Computed values

An Al atom (bonded to 4 O at 1.75 to 1.94 Å and 1 Al at 2.67 Å; 2.7 Å from the defect's centre; 5.3 Å into the amorphous Al2O3 from the interface) at an O vacancy (charge -2; 5.2 Å into the amorphous Al2O3 from the interface) in a stack of all-amorphous Al2O3-on-SiO2 stack was studied in r2SCAN ΔSCF on HSE06 geometries (remark: atoms' shifts narrowly missed their lab check; one small model of the interface; the frozen core made Al's shifts 12% off in test molecules), where its Al 2p core-electron binding energy shift (ΔCEBE), zeroed at the interior average of the amorphous Al2O3 film without the defect equals -1.64 eV.
Within PBEsol ΔSCF on r2SCAN geometries, the complex formed by a Li interstitial and an Al dopant on a Ga site in β-Ga2O3 [#12] (charge +1, on the Ga site with 6 O at 1.94 to 2.07 Å, atom: Al with 6 O at 1.87 to 1.99 Å, part of the defect) (remark: such values missed their lab check, which had only other elements) is found to have an Al 2p core-level shift with respect to Al_Ga in the 0 charge state of 0.39 eV.
Within r2SCAN ΔSCF, the complex formed by a missing As atom and a Be dopant on an Al site in zinc-blende AlAs [#216] (charge +2, atom: Al with 3 As at 2.39 Å, 3.0 Å from the defect) (remark: such values missed their lab check, which had only other elements; one k-point can split like atoms by about 0.3 eV) is found to have an Al 2p XPS chemical shift relative to the defect-free host of 1.15 eV, an initial-state contribution to the Al 2p core-level shift relative to the perfect crystal of 1.20 eV and a final-state contribution to the Al 2p core-level shift relative to the perfect crystal of -0.05 eV.
The complex formed by a C dopant on an O site and an Al dopant on a Zr site in monoclinic ZrO2 [#14] (charge +3, on the O site with 3 Zr at 2.05 to 2.16 Å, atom: Al with 4 O at 1.81 to 1.91 Å and 1 C at 1.94 Å, part of the defect) was studied in r2SCAN ΔSCF (remark: such values missed their lab check, which had only other elements), where its Al 2p core-level shift with respect to Al_Zr in the -1 charge state equals -0.11 eV, its initial-state contribution to the Al 2p core-level shift relative to substitutional Al on the Zr site in charge state -1 equals -0.06 eV and its final-state contribution to the Al 2p core-level shift relative to Al on the Zr site in charge state -1 equals -0.05 eV.
Within PBEsol ΔSCF on r2SCAN geometries, the complex formed by a La dopant on an Al site and a La dopant on an Al site in alpha-Al2O3 (charge 0, atom: Al with 6 O at 1.83 to 2.12 Å, 4.7 Å from the defect) (remark: such values missed their lab check, which had only other elements) is found to have an Al 2p XPS chemical shift relative to the defect-free host of 0.26 eV.
An Al atom (bonded to 4 O at 1.72 to 1.84 Å; bonded to the added O; 1.0 Å into the amorphous Al2O3 from the interface) at an As dangling bond (backed by one Al, one Ga and one In) with O in place of the As (charge 0; 0.7 Å into the In0.5Ga0.5As from the interface) in a stack of Al2O3-covered, arsenic-terminated In0.5Ga0.5As(001) was studied in PBEsol ΔSCF on HSE06 geometries (remark: atoms' shifts narrowly missed their lab check; one small model of the interface; the alloy is an ordered stand-in; the frozen core made Al's shifts 12% off in test molecules), where its Al 2p core-electron binding energy shift (ΔCEBE), zeroed at the interior average of the amorphous Al2O3 film without the defect equals -0.92 eV, its initial-state Al 2p CLS vs. the mean line of the defect-free a-Al2O3 interior equals -0.70 eV and its screening contribution to the Al 2p binding-energy shift with respect to the average inside the a-Al2O3 without the defect equals -0.22 eV.
Within HSE06 ΔSCF, an Al atom (bonded to 1 H at 1.67 Å and 4 O at 1.82 to 1.93 Å; bonded to the added H; 2.0 Å into the amorphous Al2O3 from the interface at the Ga face (0001) of GaN) at an O vacancy with added 2 H (charge 0; 0.7 Å into the amorphous Al2O3 from the interface at the Ga face (0001) of GaN) in a stack of Al2O3 on GaN(0001) (remark: atoms' shifts narrowly missed their lab check; one small model of the interface; the glass has partly ordered; the frozen core made Al's shifts 12% off in test molecules) is found to have an Al 2p core-level shift (CLS) referenced to the same atom in the defect-free cell of -0.13 eV.
An Al atom (bonded to 1 C at 2.17 Å, 5 Ti at 2.90 to 3.06 Å and 1 Hf at 3.33 Å; bonded to the added C; in the electrode's outer plane) at C on O's site (0.4 Å outside the electrode's outer plane) in a stack of Ti3AlC(001)/a-HfO2/Ti3AlC(001) MIM structure was studied in LAK ΔSCF on r2SCAN geometries (remark: atoms' shifts narrowly missed their lab check; one small model of the interface; includes a wider rearrangement of the stack; atoms move off their sites; the stack's own moments are left out; the frozen core made Al's shifts 12% off in test molecules), where its Al 2p core-level shift (CLS) referenced to the same atom in the defect-free cell equals -0.28 eV.
An Al atom (bonded to 3 O at 1.81 to 1.96 Å and 1 Al at 2.66 Å; 1.3 Å from the defect's centre; 4.6 Å into the amorphous Al2O3 from the interface) at an O vacancy (charge 0; 3.8 Å into the amorphous Al2O3 from the interface) in a stack of Al2O3-covered Si(001) was studied in r2SCAN ΔSCF on HSE06 geometries (remark: atoms' shifts narrowly missed their lab check; one small model of the interface; includes a wider rearrangement of the stack; the frozen core made Al's shifts 12% off in test molecules), where its Al 2p core-electron binding energy shift (ΔCEBE), zeroed at the interior average of the amorphous Al2O3 film without the defect equals -0.79 eV.
An Al atom (bonded to 4 N at 1.80 to 1.91 Å; 1.8 Å from the defect's centre; 1.4 Å into the Al0.25Ga0.75N from the interface at the N face (000-1) of Al0.25Ga0.75N) at an N dangling bond (backed by two Al and one Ga) (charge -1; 1.1 Å into the Al0.25Ga0.75N from the interface at the N face (000-1) of Al0.25Ga0.75N) in a stack of slab of Al0.25Ga0.75N with SiO2-covered polar faces was studied in r2SCAN ΔSCF on HSE06 geometries (remark: atoms' shifts narrowly missed their lab check; one small model of the interface; the frozen core made Al's shifts 12% off in test molecules), where its Al 2p CLS vs. the mean BE in the defect-free Al0.25Ga0.75N interior equals -1.06 eV.
Within HSE06 ΔSCF, an Al atom (bonded to 5 O at 1.76 to 2.04 Å; 3.2 Å from the defect's centre; 3.8 Å into the amorphous Al2O3 from the interface) at an O vacancy (charge +2; 1.9 Å into the amorphous Al2O3 from the interface) in a stack of β-phase Ga2O3(-201) with an amorphous Al2O3 overlayer (remark: atoms' shifts narrowly missed their lab check; one small model of the interface; the glass has partly ordered; the frozen core made Al's shifts 12% off in test molecules) is found to have an Al 2p core-electron binding energy shift (ΔCEBE), zeroed at the interior average of the amorphous Al2O3 film without the defect of 1.22 eV.